Computed values

r2SCAN+D4 run on TeSe2 (P-3m1), orbitals: Se Te finished: calculated excess of a free layer's least direct gap over its band gap = 0.55 eV, depth of a free layer's highest filled level below the vacuum's = 5.73 eV, step in the vacuum level across a free layer = 0.00 eV, calculated excess of a free layer's band gap over the crystal's = 0.47 eV, net moment of a free layer = 0 μB per nm²